Task: estimate the HSE06 result for the (100) facet of FePt4Ni3 (I4/mmm, #139) (d_slab = 9.5 Å).
Answer: mean density of states in a window of roughly ±0.2 eV centred on E_F 0.280 states/eV per atom, spin polarization P close to the Fermi level -34.41 % and largest atomic spin magnetic moment 3.731 μB

Task: estimate the HSE06 result for a neutral Ge vacancy (site 4 of 7) in SnGe7SeTe7 (P1) (32-atom cell, from the pure elements) (remark: doubtful: it includes the strain energy of another functional's geometry).
Answer: formation energy 0.01 eV

Q: What does PBEsol give for MgPt2Al (I4/mmm, #139)?
A: The bulk modulus B is 173 GPa.

Task: estimate the mBEEF result for the (001) facet of Ru2Rh3Pt4 (C2/m, #12) (d_slab = 11.6 Å).
Answer: mean density of states in a window of roughly ±0.2 eV centred on E_F 1.190 states/eV per atom

Q: What does HSE12s give for CsCaBr3 (caesium calcium bromide) (Cmcm, #63)?
A: The calculated band gap is 5.64 eV.

Task: estimate the PET-OMAD-S (machine-learned potential) result for the (11-20) facet of CdSn2As2 (R-3m, #166) (d_slab = 4.0 Å).
Answer: γ_surf 0.50 J m-2

Task: estimate the optPBE-vdW result for the (100) surface of Ge2C (I-4m2) (7.0 Å film).
Answer: workfunction 4.69 eV

Q: What does HSE06 give for In2AlAsSb2 (P3m1, #156)?
A: The calculated largest gap near E_F is 0.369 eV and the calculated E_gap (HOMO-LUMO) is 0.369 eV.

Q: What does HISS give for a (110) film of BeSnSb2 (about 11 Å thick (on the ordered crystal's own axes), with As for the outermost Sb)?
A: The electron affinity (EA) is 4.59 eV.

Q: What does BEEF-vdW give for the (10-10) facet of Ca6PdBi2 (P-62m, #189) (d_slab = 7.2 Å) (remark: doubtful: it includes the strain energy of another functional's geometry)?
A: The γ_surf is 0.54 J m-2.

Task: estimate the PBEsol+DMFT result for TaMoS4 (Pmma, #51).
Answer: largest persistent d-electron local moment in the paramagnet 0.156 μB, maximum instantaneous local moment of a d shell 1.745 μB and quasiparticle mass enhancement 1.063

Q: What does r²SCAN+D3(BJ) give for a free-standing 2D crystal of Sb2S3 (antimony(III) sulfide) (P-1, #2) (2-layer slab)?
A: The average nearest-neighbour interatomic distance is 2.450 Å, the height difference Δz between the highest and lowest atoms is 7.820 Å and the avg. interlayer spacing is 5.138 Å.

Q: What does r2SCAN give for MgZn3Ga2P2N8 (P1, #1)?
A: The bulk modulus B is 191 GPa.

Q: What does r2SCAN give for the (110) facet of pyrite-type magnesium ditelluride (d_slab = 5.0 Å)?
A: The electron affinity (EA) is 3.92 eV.

Q: What does PBEsol give for a neutral Sn vacancy (site 1 of 3) in TiFe6Sn6 (P6/mmm) (39-atom cell, from the pure elements) (remark: not the ground state)?
A: The formation energy is 2.33 eV.

Q: What does LDA give for the (10-10) facet of Zr3PtPd2Al3 (P-62m, #189) (d_slab = 17.9 Å)?
A: The mean density of states in a window of roughly ±0.2 eV centred on E_F is 0.745 states/eV per atom.

Q: What does PBEsol give for Pb substituting for Sb (6-fold site) in LaSb5O12 (R-3m) (1 in 10)?
A: The total spin magnetic moment of the cell is 0.903 μB and the largest atomic spin magnetic moment is 0.057 μB.

Q: What does HSE06 give for the (110) facet of TiIrZn2 (F-43m, #216) (d_slab = 8.6 Å) (remark: doubtful: the cells may differ in a second way, such as a distortion that only some of them made, so their differences needn't come from the stated change)?
A: The workfunction is 4.33 eV.

Task: estimate the rVV10 result for a neutral Li interstitial in BiSBr (P21/m) (24-atom cell, from the pure elements).
Answer: formation energy -1.28 eV

Task: estimate the HSE06 result for Sb_Sn (site 2 of 3) in CaPd6Sn6 (C2/m, #12) (1 out of 12).
Answer: substitution energy 0.27 eV

Q: What does vdW-DF2 give for a free-standing 2D crystal of LaH2Cl?
A: The electron affinity (EA) is 4.25 eV.

Q: What does PET-OMAD-S+D3(BJ) (machine-learned potential) give for Br_Te (site 3 of 5) in Sb4SeTe5 (Cm, #8) (1 out of 15)?
A: The substitution energy is -0.63 eV.

Task: estimate the vdW-DF3-opt1 result for the (101) facet of Ti5Te4 (I4/m, #87) (d_slab = 6.9 Å).
Answer: calculated band gap 0.00 eV

Q: What does r2SCAN give for the (100) facet of Ti2RuB2 (P4/mbm, #127) (d_slab = 8.7 Å)?
A: The γ_surf is 3.73 J m-2.